Computed values

compound  symmetry  functional  remark  mixing enthalpy with respect to P4/mmm Fe2CoNi and P4/mmm Al2CoNi [meV atom⁻¹]
AlFeCoNi  I4/mmm  PBE  doubtful: it includes the strain energy of another functional's geometry  -26.89